Within PBEsol+D3, rhombohedral RbIBr₂ (R-3m, No. 166) (same cell size and shape as KIBr₂) is found to have a hole effective mass mh* harmonically averaged over directions of 1.435 m_0.
Within r2SCAN+SOC, hexagonal TaTi₂C (P6₃/mmc, No. 194) (under an applied pressure of 20 GPa) is found to have a calculated energy band gap of 0.00 eV.